We ran LDA on P_As (next to 2 Al and 2 B) in Al3B2As5 (Cm, #8) (1 in 25) (remark: doubtful: it includes the strain energy of another functional's geometry) and found that its substitution energy is -0.28 eV. When Ag_Zr in ZrSiO4 (I41/amd, #141) (1 in 6) is calculated with BEEF-vdW (remark: doubtful: the moment doesn't fit the electron count, so bands are partly filled on this k-mesh), the net spin moment of the cell is 1.131 μB and the largest spin moment on one atom is 0.130 μB.